Crystal	Symmetry	Case	Theory	Remark	Result
FeCuSi	Cmcm, orthorhombic	at a pressure of 8 GPa	PBEsol	-	volume 10.7 Å³/atom
TaNi<sub>7</sub>	Fm-3m, cubic	under uniaxial strain of -1.5% in the [110] direction	EAM (force field)	-	strain energy 2.132 meV atom⁻¹; uniaxial stress (tension positive) -4.070 GPa
Ta2Mo3	C2/m	-	MACE-MPA-0 (machine-learned potential)	without LO-TO splitting	maximum zone-center phonon frequency (no LO-TO splitting) 219 1/cm
InAu<sub>2</sub>Sb	P-1, triclinic	-	MACE-MPA-0 (machine-learned potential)	-	transverse sound velocity v<sub>t</sub> of the polycrystalline aggregate 1.118 km/s; elastic Debye temperature θ<sub>D</sub> 132.9 K
In<sub>4</sub>Ga<sub>2</sub>Te<sub>3</sub>Se<sub>3</sub>	P3m1, trigonal	(0001) biaxial strain, ε = -1.2%	rev-vdW-DF2	-	calculated smallest direct gap 0.264 eV
Y<sub>2</sub>Cr<sub>2</sub>Si<sub>3</sub>	C2/m, monoclinic	-	PET-OMat-S (machine-learned potential)	-	compression modulus 91 GPa
TaWB	P4/mbm	-	MACE-MPA-0 (machine-learned potential)	-	single-crystal elastic constant C44 144.6 GPa; Poisson's ratio ν<sub>H</sub> in the Hill approximation 0.304; longitudinal wave velocity of the polycrystalline aggregate 5.692 km/s; transverse sound velocity v<sub>t</sub> of the polycrystalline aggregate 3.019 km/s; elastic Debye temperature θ<sub>D</sub> 427.3 K
Co<sub>2</sub>Pt<sub>5</sub>Ru<sub>3</sub>Si<sub>5</sub>	R3m, rhombohedral	-	PBEsol	-	calculated energy gap 0.00 eV
Zn<sub>6</sub>MnO<sub>8</sub>	Fm-3m, cubic	-	HSE06	doubtful: it includes the strain energy of another functional's geometry	formation energy per atom -1.49 eV/atom
Pd<sub>7</sub>AlGe<sub>2</sub>	I4/mmm, tetragonal	-	r2SCAN	-	volume 15.6 Å³/atom
Pb<sub>4</sub>HgS<sub>5</sub>	R-3m, rhombohedral	-	vdW-DF	doubtful: it includes the strain energy of another functional's geometry	formation energy per atom -0.64 eV/atom
Li<sub>3</sub>Y<sub>3</sub>Pd<sub>2</sub>PtSi<sub>3</sub>	Imm2, orthorhombic	-	r2SCAN	doubtful	directional harmonic mean hole mass ⟨1/m<sub>h</sub>*⟩⁻¹ 0.249 m₀
C<sub>6</sub>H<sub>14</sub>As<sub>4</sub>O<sub>4</sub>Te<sub>2</sub>	P-1, triclinic	-	r2SCAN0	-	calculated smallest direct gap 2.300 eV
In3Al3As2Sb4	P3m1	-	N12-SX	-	CBM effective mass 0.07 m₀
LaBi	P4/mmm, tetragonal	at a pressure of 6 GPa	HSE06	doubtful	Fermi-surface average of v<sub>F</sub> 2.829 10⁵ m/s
ordered In<sub>0.25</sub>Al<sub>0.75</sub>As<sub>0.75</sub>P<sub>0.25</sub>	Amm2, orthorhombic	-	HSE06	-	calculated energy gap 1.74 eV